| compound | symmetry | case | theory | remark | result | measured |
|---|---|---|---|---|---|---|
| Mg3MnN4Sc | Pmc21, #26 | - | DFT (r2SCAN) | the magnetic order is undecided | maximum local moment m_max 3.37 Bohr magnetons; μ_0M_s 0.00 T; spin polarization ratio at the Fermi energy (absolute value) 0.00 % | - |
| Ti3S4F | P21/c | - | r2SCAN+rVV10 | - | maximum local moment m_max 0.74 Bohr magnetons; μ_0M_s 0.00 T; energy of the lowest non-ferromagnetic order relative to the ferromagnetic state -10 meV per magnetic atom | - |
| Rb2SrMn4P4 | I4/mmm | - | r2SCAN+rVV10 | - | shear modulus 23 GPa; Young's modulus 55 GPa | - |
| CaMg3Cd2Bi4 | C2/m | - | r2SCAN+rVV10 | - | ΔEf -0.4 eV atom⁻¹ | - |
| AgRuV2 | I-4m2, #119 | - | DFT (r2SCAN) | - | density ρ 8.93 g/cm3; signed distance to the hull of all other phases (positive above) 530 meV per atom; cohesion energy 4.38 eV atom⁻¹; DOS at the Fermi level 0.85 per eV per atom | - |
| In2NbV5 | P-4m2, #115 | - | DFT (r2SCAN) | the magnetic order is undecided | net spin moment 0.1 μ_B/atom | - |
| L10 NiPt | P4/mmm, #123 | - | DFT (r2SCAN) | - | net spin moment 0.6 μ_B/atom | NiPt (disordered, Fm-3m): saturation moment per atom 0.25 μB (disordered, vibrating sample magnetometer) |
| MoNi2O6 | Pbcn, #60 | - | r2SCAN+U | - | maximum local moment m_max 1.66 Bohr magnetons; μ_0M_s 0.00 T; energy of the lowest non-ferromagnetic order relative to the ferromagnetic state -1 meV per magnetic atom | - |
| InN5TiZr2 | Pmn21, #31 | - | DFT (r2SCAN) | - | density ρ 6.02 g/cm3; signed distance to the hull of all other phases (positive above) 107 meV per atom; cohesion energy 6.01 eV atom⁻¹ | - |
| Co2Fe | Immm, #71 | - | revTPSS | - | net spin moment 2.0 μ_B/atom | - |
| Ga3Ni8Ti5 | Pm-3m, #221 | - | DFT (PBEsol) | - | net spin moment 0.0 μ_B/atom | - |
| Ag2AlGaS4 | I-4, #82 | - | hybrid DFT (HSE06) | - | ΔEf -0.8 eV atom⁻¹ | - |
| Cu3O4Si | I-42m, #121 | - | r2SCAN+U | - | net moment per magnetic atom from an unconstrained noncollinear calculation 0.00 Bohr magnetons | - |
| Ag2NiZr | Pmmn, #59 | - | DFT (r2SCAN) | - | net spin moment 0.0 μ_B/atom | - |
| Be4O5V(11-22) | P3m1, #156 | - | r2SCAN+U | - | E_surf 1.4 J m⁻² | - |
| chalcopyrite copper aluminum ditelluride | - | - | DFT (r2SCAN) | - | shear modulus 27 GPa; Young's modulus 70 GPa | - |
| AlO5ScSi | C2/c, #15 | - | DFT (r2SCAN) | - | net spin moment 0.0 μ_B/atom | - |
| CrF7Sn | P21, #4 | - | r2SCAN+U+rVV10 | - | ΔEf -2.8 eV atom⁻¹ | - |
| AsGa2Pt3 | Pnma, #62 | - | DFT (r2SCAN) | - | density ρ 13.58 g/cm3; signed distance to the hull of all other phases (positive above) 44 meV per atom; cohesion energy 4.87 eV atom⁻¹; DOS at the Fermi level 0.27 per eV per atom | - |
| FeO6Si2 | C2, #5 | - | r2SCAN+U | - | maximum local moment m_max 3.31 Bohr magnetons; μ_0M_s 0.38 T; energy of the lowest non-ferromagnetic order relative to the ferromagnetic state 4 meV per magnetic atom | - |
| Cu3NbTe4 | P3m1, #156 | - | r2SCAN+rVV10 | - | shear modulus 13 GPa; Young's modulus 36 GPa | - |
| nickel ferrite | I212121, #24 | - | r2SCAN+U | - | maximum local moment m_max 3.97 Bohr magnetons; μ_0M_s 0.32 T; energy of the lowest non-ferromagnetic order relative to the ferromagnetic state -185 meV per magnetic atom | NiFe2O4 (inverse spinel, Fd-3m): ordered moment 4.73 μB (for Fe, octahedral B site, neutron diffraction); NiFe2O4 (spinel, Fd-3m): saturation magnetisation 0.34 T (saturation) |
| Nb2O7Zr | Ima2, #46 | - | r2SCAN+rVV10 | - | ΔEf -3.1 eV atom⁻¹ | - |
| Sm2CrNiSi4 | Pmmn | (110) surface | DFT (r2SCAN) | - | E_surf 1.6 J m⁻² | - |